| Formula | Space group | System | Functional | Remark | Result | measured |
|---|---|---|---|---|---|---|
| CdBa$_2$F$_6$ | #139 | - | r2SCAN meta-GGA | - | ρ 5.570 g cm⁻³; nearest-neighbor distance averaged over all atoms 2.364 Å; a 4.424 Å; unit cell dimension c 15.27 Å; ⟨d⟩ from the Cd site to its 6 NNs 2.193 Å | - |
| LiBiOSe | P4/nmm | - | HSE06 hybrid DFT | - | ρ 7.347 g cm⁻³; nearest-neighbor distance averaged over all atoms 2.427 Å; a 3.955 Å; unit cell dimension c 8.984 Å; ⟨d⟩ from the Li site to its 8 NNs 2.662 Å | - |
| V7Mo | P4/mmm | - | r2SCAN meta-GGA | - | ρ 6.946 g cm⁻³; nearest-neighbor distance averaged over all atoms 2.595 Å; a 3.009 Å; unit cell dimension c 11.95 Å; mean distance between the V site and its first-shell neighbors 2.670 Å | - |
| SnSc$_2$O | #194 | - | r2SCAN meta-GGA | - | ρ 5.567 g cm⁻³; nearest-neighbor distance averaged over all atoms 2.447 Å; a 3.294 Å; unit cell dimension c 14.26 Å; ⟨d⟩ from the Sn site to its 12 NNs 3.160 Å | - |
| Sc$_2$CaTe$_4$ | #97 | - | HSE06 hybrid DFT | - | ρ 4.417 g cm⁻³; nearest-neighbor distance averaged over all atoms 2.898 Å; a 8.134 Å; unit cell dimension c 7.278 Å; ⟨d⟩ from the Sc site to its 4 NNs 2.800 Å | - |
| CdLi$_2$SiSe$_4$ | #121 | - | r2SCAN meta-GGA | - | ρ 4.088 g cm⁻³; nearest-neighbor distance averaged over all atoms 2.392 Å; a 5.752 Å; unit cell dimension c 11.55 Å; ⟨d⟩ from the Li site to its 4 NNs 2.522 Å | - |
| Zn$_2$SbPO$_6$ | #63 | - | r2SCAN meta-GGA | - | ρ 5.165 g cm⁻³; nearest-neighbor distance averaged over all atoms 1.785 Å; a 7.791 Å; b-axis length 12.00 Å; unit cell dimension c 5.217 Å; ⟨d⟩ from the Zn site to its 5 NNs 2.046 Å | - |
| TaNaF$_3$ | #74 | - | DFT (PBEsol) | doubtful: the cells may be in different spin or electronic states, so their differences needn't come from the stated change | ρ 7.080 g cm⁻³; nearest-neighbor distance averaged over all atoms 2.093 Å; a 4.811 Å; b-axis length 9.882 Å; unit cell dimension c 5.149 Å; ⟨d⟩ from the Ta site to its 6 NNs 2.222 Å | - |
| AlRh$_2$Np$_2$ | #127 | - | DFT (PBEsol) | - | ρ 12.48 g cm⁻³; nearest-neighbor distance averaged over all atoms 2.675 Å; a 7.050 Å; unit cell dimension c 3.784 Å; ⟨d⟩ from the Al site to its 4 NNs 2.662 Å | - |
| Al$_3$NiOs$_2$U$_3$ | #189 | - | DFT (PBEsol) | - | ρ 12.98 g cm⁻³; nearest-neighbor distance averaged over all atoms 2.660 Å; a 6.833 Å; unit cell dimension c 3.904 Å; ⟨d⟩ from the Os site to its 9 NNs 2.784 Å | - |
| PdTe | #186 | - | r2SCAN meta-GGA | - | ρ 7.390 g cm⁻³; nearest-neighbor distance averaged over all atoms 2.594 Å; a 3.967 Å; unit cell dimension c 7.715 Å; minimum nearest-neighbour distance for Pd 2.594 Å | PdTe (kotulskite, nickeline type, P63/mmc): density = 9.18 g/cm³ |
| Tb$_2$O$_2$Se | #139 | - | DFT (PBEsol) | - | ρ 8.287 g cm⁻³; nearest-neighbor distance averaged over all atoms 2.425 Å; a 3.791 Å; unit cell dimension c 11.96 Å; ⟨d⟩ from the Se site to its 22 NNs 3.535 Å | - |
| Sn$_3$In$_3$Ir$_4$ | #10 | - | r2SCAN meta-GGA | - | ρ 12.53 g cm⁻³; nearest-neighbor distance averaged over all atoms 2.714 Å; a 5.559 Å; b-axis length 4.492 Å; unit cell dimension c 7.796 Å; conventional unit-cell parameter β 90.13 degrees | - |
| Mo2Co3Ag2 | R3m | - | r2SCAN meta-GGA | - | ρ 9.720 g cm⁻³; nearest-neighbor distance averaged over all atoms 2.664 Å; a 2.692 Å; unit cell dimension c 47.71 Å; ⟨d⟩ from the Mo site to its 12 NNs 2.717 Å | - |
| Co2InGe | Fm-3m | - | r2SCAN meta-GGA | - | ρ 9.336 g cm⁻³; nearest-neighbor distance averaged over all atoms 2.603 Å; a 6.011 Å; ⟨d⟩ from the In site to its 8 NNs 2.603 Å | - |
| Ga$_3$PAs$_2$ | #164 | - | r2SCAN meta-GGA | - | ρ 5.940 g cm⁻³; nearest-neighbor distance averaged over all atoms 2.599 Å; a 3.692 Å; unit cell dimension c 9.235 Å; ⟨d⟩ from the Ga site to its 6 NNs 2.630 Å | - |
| Mn5In2Al | I4/mmm | - | DFT (PBEsol) | - | ρ 7.983 g cm⁻³; nearest-neighbor distance averaged over all atoms 2.577 Å; a 3.954 Å; unit cell dimension c 14.14 Å; ⟨d⟩ from the In site to its 8 NNs 2.799 Å | - |
| CuNi$_5$Sb$_2$ | #166 | R$\bar{3}$m-type order, 50% pairs of dissimilar atoms | r2SCAN meta-GGA | - | ρ 9.296 g cm⁻³; nearest-neighbor distance averaged over all atoms 2.450 Å; a 4.117 Å; unit cell dimension c 43.84 Å | - |
| Hg$_2$PtPd$_2$O$_8$ | #12 | - | r2SCAN meta-GGA | - | ρ 9.130 g cm⁻³; nearest-neighbor distance averaged over all atoms 2.038 Å; a 10.99 Å; b-axis length 6.127 Å; unit cell dimension c 5.295 Å; conventional unit-cell parameter β 107.1 degrees | - |
| ScPb2TaO6 | I4/m | - | HSE06 hybrid DFT | - | ρ 9.190 g cm⁻³; nearest-neighbor distance averaged over all atoms 2.130 Å; a 5.704 Å; unit cell dimension c 8.178 Å; minimum nearest-neighbour distance for Pb 2.644 Å | - |
| TaNb2WTe8 | Imm2 | - | r²SCAN+rVV10 | - | ρ 8.154 g cm⁻³; nearest-neighbor distance averaged over all atoms 2.769 Å; a 3.668 Å; b-axis length 27.49 Å; unit cell dimension c 6.347 Å; ⟨d⟩ from the Te site to its 3 NNs 2.782 Å | - |
| SnAg$_2$SbSe$_4$ | #10 | - | r2SCAN meta-GGA | - | ρ 6.846 g cm⁻³; nearest-neighbor distance averaged over all atoms 2.847 Å; a 6.955 Å; b-axis length 4.059 Å; unit cell dimension c 7.047 Å; conventional unit-cell parameter β 109.7 degrees | - |
| In$_2$GeS$_4$ | #119 | - | r2SCAN meta-GGA | - | ρ 4.723 g cm⁻³; nearest-neighbor distance averaged over all atoms 2.549 Å; a 5.412 Å; unit cell dimension c 10.34 Å; mean distance between the S site and its first-shell neighbors 2.659 Å | - |
| Al$_2$GaIn$_3$PN$_5$ | #8 | - | r2SCAN meta-GGA | - | ρ 5.508 g cm⁻³; nearest-neighbor distance averaged over all atoms 2.021 Å; a 11.33 Å; b-axis length 3.394 Å; unit cell dimension c 9.751 Å; conventional unit-cell parameter β 113.7 degrees | - |